Formula  Symmetry  Case  Method  Remark  Result
alpha-Al2O3  R-3c  Ga on Al's site next to Mg on Al's site  PBE0  some electrons of Ga_Al–Mg_Al(-3) may be the host's own; some electrons of Ga_Al(-2) may be the host's own  binding energy Eb for Ga_Al′′ + Mg_Al′ -> (Ga_Al-Mg_Al)′′′ (positive if bound) -0.73 eV
diamond cubic silicon  Fd-3m, cubic  nearest-neighbor B_Si–Ni_i pair  HSE  -  binding energy Eb for B_Si′ + Ni_i× + h⁺ -> (B_Si-Ni_i)× (positive if bound) 0.62 eV; binding energy Eb for B_Si′ + Ni_i× -> (B_Si-Ni_i)′ (positive if bound) 0.09 eV
cubic scandium oxide  Ia-3, cubic  nearest-neighbor N_O–N_O pair  HSE  -  binding energy Eb for EF = Ev + Eg/2 (positive if bound) 0.70 eV; binding energy Eb for n-type limit, EF = Ec (positive if bound) -0.26 eV; binding energy Eb for neutral pair from neutral constituents (positive if bound) 1.59 eV
w-aluminum nitride  -  nearest-neighbor O_N–N_i pair  PBE0  O_N–N_i(+2) is lower with its parts further apart; the host may rearrange around O_N–N_i(+2)  binding energy Eb for O_N• + N_i• -> (O_N-N_i)•• (positive if bound) -1.19 eV
monoclinic hafnium oxide  -  nearest-neighbor Al_Hf–N_O pair  r²SCAN  Al_Hf–N_O(+4) has rearranged away from the named sites  binding energy Eb for Al_Hf× + N_O•••• -> (Al_Hf-N_O)•••• (positive if bound) 3.02 eV
HZO (HfZrO4)  Pc, monoclinic  nearest-neighbor La_Hf–Ta_Hf pair, compositionally ordered alloy  r²SCAN  some electrons of La_Hf–Ta_Hf(-4) may be the host's own; some electrons of Ta_Hf(-3) may be the host's own  binding energy Eb for La_Hf′ + Ta_Hf′′′ -> (La_Hf-Ta_Hf)′′′′ (positive if bound) -0.12 eV
monoclinic ZrO2  P21/c  Ca on Zr's site next to Hf on Zr's site  HSE  the host may rearrange around Ca_Zr–Hf_Zr(0); the host may rearrange around Ca_Zr(0)  binding energy Eb for Ca_Zr× + Hf_Zr× -> (Ca_Zr-Hf_Zr)× (positive if bound) 0.00 eV
zincite (zinc oxide)  -  nearest-neighbor Ag_Zn–Li_Zn pair  HSE  Li_Zn probably holds its hole too weakly here  binding energy Eb for EF = Ev + Eg/2 (positive if bound) 0.06 eV; binding energy Eb for n-type limit, EF = Ec (positive if bound) -0.43 eV